Computed values

According to harmonic transition-state theory on optB88-vdW//rev-vdW-DF2, RhCl(CO)2* → Rh(CO)2* + Cl* on Rh(111) precovered with 6.0 NH/nm² (supercell area of 1.01 nm²) (remark: the same calculation in rev-vdW-DF2 missed its lab check on clean surfaces' barriers; the layer rearranges into a higher form than its reference, and a lower one may exist; the barrier may be too high, as the path starts above the reactants' lowest state; the saddle has no imaginary mode on a rigid slab; may be too fast, as any rise to the separated fragments isn't counted) has a log10 of the forward rate constant in s⁻¹ (200 °C) of 6.7, a log10 of the forward rate constant in s⁻¹ (300 °C) of 7.9 and a log10 of the forward rate constant in s⁻¹ (400 °C) of 8.8.
At the harmonic transition-state theory on rev-vdW-DF2 level, the reaction Ru(tmm)(CO)2* → Ru(CO)2* + tmm* on Ru(0001) (tmm: trimethylenemethane) (remark: this method missed its lab check on barriers; the saddle has no imaginary mode on a rigid slab) shows a log10 of the forward rate constant in s⁻¹ (200 °C) of 7.5, a log10 of the forward rate constant in s⁻¹ (300 °C) of 8.4, a log10 of the forward rate constant in s⁻¹ (400 °C) of 9.1 and a log10 of the backward rate constant in s⁻¹ (300 °C, per site at unit coverages) of 5.0.
At the harmonic transition-state theory on optB88-vdW//rev-vdW-DF2 level, decomposition of adsorbed CH2OH to adsorbed CH2 and adsorbed OH on the Mo(321) surface (remark: the same calculation in rev-vdW-DF2 missed its lab check on barriers) shows a log10 of the forward rate constant in s⁻¹ (200 °C) of 11.0, a log10 of the forward rate constant in s⁻¹ (300 °C) of 11.3, a log10 of the forward rate constant in s⁻¹ (400 °C) of 11.6 and a log10 of the backward rate constant in s⁻¹ (300 °C, per site at unit coverages) of -5.2.
According to harmonic transition-state theory on r2SCAN+rVV10//rev-vdW-DF2, CHCHCHCHCHO* → CHCHCHCCHO* + H* on Ir(111) (remark: the same calculation in rev-vdW-DF2 missed its lab check on barriers) has a log10 of the forward rate constant in s⁻¹ (200 °C) of 10.1, a log10 of the forward rate constant in s⁻¹ (300 °C) of 10.7, a log10 of the forward rate constant in s⁻¹ (400 °C) of 11.2 and a log10 of the backward rate constant in s⁻¹ (300 °C, per site at unit coverages) of 6.8.
At the harmonic transition-state theory on rev-vdW-DF2 level, dissociation of adsorbed AlCl2F into adsorbed AlCl2 and an adsorbed F atom on Al-terminated γ-TiAl(110) (remark: this method missed its lab check on barriers) shows a log10 of the forward rate constant in s⁻¹ (200 °C) of 7.1, a log10 of the forward rate constant in s⁻¹ (300 °C) of 8.1, a log10 of the forward rate constant in s⁻¹ (400 °C) of 8.9, a log10 of the backward rate constant in s⁻¹ (300 °C, per site at unit coverages) of 10.8 and a log10 of the reaction probability per collision from the gas (300 °C) of 0.0.
At the harmonic transition-state theory on rev-vdW-DF2 level, Al–H bond cleavage in adsorbed AlH on Co(0001), leaving Al* and H* (remark: this method missed its lab check on barriers; the saddle is mainly another motion than the bond's breaking) shows a log10 of the forward rate constant in s⁻¹ (200 °C) of 6.0, a log10 of the forward rate constant in s⁻¹ (300 °C) of 7.2, a log10 of the forward rate constant in s⁻¹ (400 °C) of 8.0 and a log10 of the backward rate constant in s⁻¹ (300 °C, per site at unit coverages) of 6.6.
At the harmonic transition-state theory on optB88-vdW//rev-vdW-DF2 level, the decomposition of SiFCH3* into CH3* + SiF* on the Si-terminated (021) facet of TiSi2 in the C49 structure (cell axes a < c < b) (remark: the same calculation in rev-vdW-DF2 missed its lab check on barriers) shows a log10 of the forward rate constant in s⁻¹ (200 °C) of -0.6, a log10 of the forward rate constant in s⁻¹ (300 °C) of 1.6, a log10 of the forward rate constant in s⁻¹ (400 °C) of 3.2 and a log10 of the backward rate constant in s⁻¹ (300 °C, per site at unit coverages) of -0.7.
At the harmonic transition-state theory on RPBE//rev-vdW-DF2 level, the elementary step C2H5* + O* → CH3CH* + OH* on Cu(111) shows a log10 of the forward rate constant in s⁻¹ (200 °C, per site at unit coverages) of 2.2, a log10 of the forward rate constant in s⁻¹ (300 °C, per site at unit coverages) of 4.0, a log10 of the forward rate constant in s⁻¹ (400 °C, per site at unit coverages) of 5.4 and a log10 of the backward rate constant in s⁻¹ (300 °C, per site at unit coverages) of 5.1.
At the harmonic transition-state theory on r2SCAN+rVV10//rev-vdW-DF2 level, CHCHCC* dissociation to CHCHC* + C* on β-Mo2N(001) (Mo/N termination) (remark: the same calculation in rev-vdW-DF2 missed its lab check on barriers; a much lower path may exist) shows a log10 of the forward rate constant in s⁻¹ (200 °C) of -0.7, a log10 of the forward rate constant in s⁻¹ (300 °C) of 1.7, a log10 of the forward rate constant in s⁻¹ (400 °C) of 3.3 and a log10 of the backward rate constant in s⁻¹ (300 °C, per site at unit coverages) of -0.8.
At the harmonic transition-state theory on optB88-vdW//rev-vdW-DF2 level, the elementary step N2* → 2 N* on RhAl(110) with mixed Al/Rh termination (remark: the same calculation in rev-vdW-DF2 missed its lab check on barriers; a much lower path may exist) shows a log10 of the forward rate constant in s⁻¹ (200 °C) of -20.3, a log10 of the forward rate constant in s⁻¹ (300 °C) of -14.8, a log10 of the forward rate constant in s⁻¹ (400 °C) of -10.8, a log10 of the backward rate constant in s⁻¹ (300 °C, per site at unit coverages) of -9.7 and a log10 of the reaction probability per collision from the gas (300 °C) of -25.8.
At the harmonic transition-state theory on optB88-vdW//rev-vdW-DF2 level, Ti(NH)F2(ad) → Ti(HF)NF(ad) on TiN(100) (N/Ti-terminated) (remark: the same calculation in rev-vdW-DF2 missed its lab check on barriers) shows a log10 of the forward rate constant in s⁻¹ (200 °C) of -17.5, a log10 of the forward rate constant in s⁻¹ (300 °C) of -12.1, a log10 of the forward rate constant in s⁻¹ (400 °C) of -8.3 and a log10 of the backward rate constant in s⁻¹ (300 °C) of 11.2.